DFT results

We ran HISS on N on O's site in amorphous InGaZnO4 of low density (5.53 g/cm³) (at an O site originally bonded to Ga at 1.86 Å, Zn at 1.94 Å, In at 2.32 Å, In at 2.40 Å) (remark: a learned potential made the glass; not checked against measurements, and a related check on crystals missed; a single hole may be bound too weakly; one site in one model) and found that its trap depth E_c − E_t (+1/0) is 1.65 eV, its trap depth E_c − E_t (0/-1) is 1.34 eV, its trap level E_t − E_v (+1/0) is 1.84 eV and its trap level E_t − E_v (0/-1) is 2.16 eV. When an O atom (bonded to 1 In and 2 Ga; 3.00 Å from the defect) at interstitial H (charge -1; as H on metal; nearest metals Ga at 1.5 Å, In at 3.0 Å, In at 3.0 Å, Ga at 3.1 Å and Ga at 3.2 Å) in amorphous oxide of In and Ga in the atomic ratio 1:2 is calculated with LAK on r2SCAN geometries (remark: such values missed their lab check; a learned potential made the glass; usually not the lowest form at this charge), the ¹⁷O C_Q is 4.89 MHz. When the pre-reactive complex for gas-phase ligand exchange between IrF6 and Al(CH3)3 to form Ir(CH3)F5 and Al(CH3)2F (total spin 3/2) is calculated with ωB97X-D3(BJ), the d(Ir–F) for the bond broken by the reaction is 2.04 angstrom, the Mayer bond order of the Ir–F bond broken in the reaction is 0.34, the d(Al–C) for the bond broken by the reaction is 2.33 angstrom, the Mayer bond order of the Al–C bond broken in the reaction is 0.50, the r(Ir–C) for the bond made in the reaction is 4.01 angstrom and the Mayer bond order of the new Ir–C bond made by the reaction is 0.00. We ran DD-r2SCAN on a tin-vacancy complex (Sn_Si–V_Si) in c-Si (ground-state structure at each charge state q) and found that its lowest eigenvalue of the elastic dipole tensor in charge state +1, with the Fermi level at the VBM (positive for lattice expansion) is -15.9 eV, its middle of the three eigenvalues of the elastic dipole P, charge state q = +1, Fermi level pinned at the VBM, P > 0 for expansion is -3.6 eV and its highest principal component of the elastic dipole tensor, P_max (charge state +1, Fermi level at the valence band maximum, positive for expansion of the host) is 1.6 eV. We ran r2SCAN+rVV10 on the reaction H(g) + F* → HF(g) (abstraction by a radical) at a surface Si atom on 4H-SiC(0001) with H on all other sites (with an H-terminated Si neighbour, 0.98 nm² supercell) (remark: not checked against measurements) and found that its pre-reaction adsorption energy, negative when bound is -0.06 eV, its reaction energy after desorption of the gaseous product, relative to the separated reactants is 0.67 eV, its product-complex energy relative to the separated reactants (products adsorbed, not yet desorbed) is 0.55 eV and its E_des (product) is 0.12 eV. When the CHNH adsorbate on Pt(111) is calculated with r2SCAN+rVV10//rev-vdW-DF2 (remark: the same calculation in rev-vdW-DF2 missed its lab check), the ΔE_form with CH4, NH3 and H2 gases as the energy reference is 1.14 eV. We ran r2SCAN molecular dynamics on one impact of a neutral 50 eV Ar atom on m-HfO2(-111) fluorinated to 18.3 F atoms/nm² (incident along the normal, on a line that passes 1.14 Å from F 1.0 Å above the top and 1.30 Å from Hf 0.5 Å below the top, slab at 0 K) (remark: one trajectory, not a mean) and found that its E_kin of the remaining atoms at the final time step (332 fs) is 14.27 eV, its net potential energy gained by the end of the 332 fs simulation is 20.44 eV and its dissipated energy E_diss from damping that mimics the surrounding solid (end of run, 332 fs) is 15.99 eV. When adsorption structure of BF3 on bare, non-hydroxylated α-Al2O3(0001) (molecular adsorption, coverage 0.73 nm⁻²) is calculated with RPBE-D3//r2SCAN+rVV10 (remark: not checked against measurements; partly dissociated, with a bond stretched by over 18%), the E_ads (negative for stable adsorption) is -1.36 eV. When electron-impact dissociative attachment of TaCl3Br gas forming TaCl3 and Br⁻ is calculated with ωB97M-V//ωB97X-D3(BJ) (remark: not checked against measurements; a ground state's spin is unsure; spin-contaminated), the 0 K thermochemical threshold energy is 0.29 eV. When a single H atom inserted into amorphous Ti42Si8N50 (single cell, lowest-energy site, Ti neighbors at 1.91, 1.94 and 2.16 Å, no ZPE) is calculated with r²SCAN (remark: not checked against measurements; a learned potential made the glass), the dissolution energy per atom from gaseous H2 at the most stable site is -0.77 eV. When a chromium-for-boron substitution (Cr_B) in cubic BP (neutral charge state, spin moment 3 μ_B, defect density 1×10²⁰ cm⁻³) is calculated with r2SCAN + T-matrix and Boltzmann transport (remark: this method missed its lab check; leaves out scattering by the defect's spin or reorientation; rough, as its electronic state depends on the k-points), the mean phonon relaxation rate due to defect scattering at 1.5 THz is 7.9 ns⁻¹, the mean phonon relaxation rate due to defect scattering at 2 THz is 300 ns⁻¹, the mean phonon relaxation rate due to defect scattering at 3 THz is 59 ns⁻¹, the mean phonon relaxation rate due to defect scattering at 4 THz is 92 ns⁻¹, the mean phonon relaxation rate due to defect scattering at 6 THz is 160 ns⁻¹ and the mean phonon relaxation rate due to defect scattering at 8 THz is 170 ns⁻¹. When gaseous TiF4(thf) (name: tetrafluoro(tetrahydrofuran)titanium) is calculated with ωB97M-V//ωB97X-D3(BJ), the O 2p AO contribution to the ionized MO (vertical ionization) is 62 %, the H 1s AO contribution to the ionized MO (vertical ionization) is 19 %, the C 2p AO contribution to the ionized MO (vertical ionization) is 14 % and the rms radius of the orbital vacated by ionization without geometry relaxation is 1.5 angstrom. We ran scalar-relativistic Hartree-Fock on an isolated system of one neutral aluminum atom and one neutral copper atom (lowest potential curve found, separated-atom asymptote set to zero) (remark: not checked against measurements) and found that its interaction energy ΔE_int at 0.5 Å is 743.3 eV, its interaction energy ΔE_int at 0.6 Å is 429.5 eV, its interaction energy ΔE_int at 0.7 Å is 258.7 eV, its interaction energy ΔE_int at 0.8 Å is 152.2 eV, its interaction energy ΔE_int at 0.9 Å is 90.72 eV and its interaction energy ΔE_int at 1 Å is 55.32 eV. When an O atom (bonded to 3 In; to 2 In and 1 Zn without the defect; 3.53 Å from the defect) at an O vacancy (charge +2; the missing O was bonded to 1 In and 3 Zn; nearest metals Zn at 1.8 Å, Zn at 2.7 Å, In at 3.1 Å, Zn at 3.5 Å and Ga at 3.6 Å) in In-Ga-Zn oxide (amorphous, 2:1:2 metal atomic ratio) is calculated with r²SCAN (remark: not checked against measurements; a learned potential made the glass; includes a lasting rearrangement of the glass; without the cell's charged background, about 0.2 eV higher per unit of positive charge; with the core hole its sign may differ), the initial-state contribution to the O 1s binding energy shift from the average over O atoms in the defect-free film is -0.43 eV and the ΔE_B(O 1s, initial state) with respect to the same site in the defect-free cell is 0.07 eV. When gaseous BMe(OH) (name: hydroxo(methyl)boron) is calculated with ωB97M-V//ωB97X-D3(BJ), the weight of B-centered 2p orbitals in the relaxed anion's excess-electron orbital is 40 %, the weight of B-centered 2s orbitals in the relaxed anion's excess-electron orbital is 27 %, the weight of H-centered 1s orbitals in the relaxed anion's excess-electron orbital is 6 %, the weight of O-centered 2p orbitals in the relaxed anion's excess-electron orbital is 5 %, the proportion of the additional electron's orbital in the relaxed negative ion not described by the free atoms' occupied shells is 18 % and the RMS radius of the excess-electron orbital in the relaxed anion is 2.1 angstrom. We ran r2SCAN-D4//ωB97X-D3(BJ) on the vapor-phase elimination of atomic Cl from SiCl(NH2)3 to give Si(NH2)3 (remark: not checked against measurements) and found that its bond strength (BDE, 0 K) is 4.98 eV.